Computed values

SCAN predicts that GeIrSi<sub>2</sub>Sr (Fmm2, orthorhombic) has a calculated band gap of 0.00 eV. r2SCAN gives HgMgSeTe (R3m, rhombohedral) a lattice parameter a of 4.478 angstrom and a length of lattice vector c of 21.66 angstrom. PBEsol gives a neutral Nb antisite on the Ta site (site 4 of 4) in Nb<sub>5</sub>Ta<sub>8</sub> (P-1, triclinic) (supercell of 26 atoms) a DOS within ~0.4 eV of E<sub>F</sub> of 1.303 states/eV per atom. r2SCAN+SOC gives the (1 0 0) surface plane of Ca<sub>2</sub>GePt<sub>2</sub> (Fdd2, orthorhombic) (7.3 Å thin film) (remark: doubtful: it includes the strain energy of another functional's geometry) a γ<sub>surf</sub> of 1.24 J/m². r2SCAN gives neutral O in an interstitial position in Ba<sub>2</sub>HgPSb (P-1, triclinic) (30-atom cell, chemical potentials of the pure elements) a formation enthalpy of -2.68 eV. TM predicts that a Ti-on-Cd substitution in CdGeP<sub>2</sub> chalcopyrite (substituted fraction x = 1/8) (remark: doubtful: it includes the strain energy of another functional's geometry) has a substitutional energy of -0.14 eV. r2SCAN+rVV10 gives Mn2Co21B6 (Fm-3m) (remark: doubtful: it includes the strain energy of another functional's geometry) an E<sub>form</sub> of -0.14 eV per atom. PBEsol+D3 gives As<sub>3</sub>BaCu<sub>3</sub>Sr<sub>2</sub> (R32, rhombohedral) (remark: doubtful: it includes the strain energy of another functional's geometry) an E<sub>form</sub> of -0.74 eV per atom. PET-MAD-S 1.6 (machine-learned potential) predicts that a neutral Nb vacancy in Ta2NbAl9 (I4/mmm) (48-atom cell, from the pure elements) has a formation enthalpy of 3.04 eV. PBEsol predicts that a Zn-on-Co substitution in BCo<sub>2</sub> (I4/mcm, tetragonal) (substituted fraction x = 1/16) has a DOS within ~0.4 eV of E<sub>F</sub> of 1.004 states/eV per atom, a spin polarization near the Fermi level of -41.52 %, a total magnetic moment per cell of 12.06 Bohr magnetons and a max. atomic spin moment m<sub>s</sub> of 1.159 Bohr magnetons. MN15 gives Br<sub>4</sub>I<sub>2</sub>K<sub>2</sub>Te (C2/m, monoclinic) a calculated band gap of 3.97 eV. PBEsol predicts that BeZnS2 (I-42d) (remark: without LO-TO splitting) has a highest phonon wavenumber at q = 0 (without LO–TO splitting) of 571 cm-1. HSE03 predicts that Co<sub>3</sub>Mo<sub>4</sub> (P6/mmm, hexagonal) has a second-order elastic constant C<sub>33</sub> of 616.2 GPa, a second-order elastic constant C<sub>44</sub> of 126.9 GPa and a VRH Poisson's ratio of 0.344. r2SCAN+rVV10 gives a Co-on-W substitution in BaO<sub>4</sub>W (C2/c, monoclinic) (substituted fraction x = 1/4) a total magnetic moment per cell of 3 Bohr magnetons and a max. atomic spin moment m<sub>s</sub> of 1.663 Bohr magnetons. HSE06 gives the (11-20) surface plane of GeHf<sub>2</sub>N (P6<sub>3</sub>/mmc, hexagonal) (6.4 Å thin film) (remark: doubtful: it includes the strain energy of another functional's geometry) a γ<sub>surf</sub> of 1.75 J/m². HISS predicts that HfO<sub>8</sub>Si<sub>2</sub>Ti (Immm, orthorhombic) has a calculated band gap of 3.92 eV.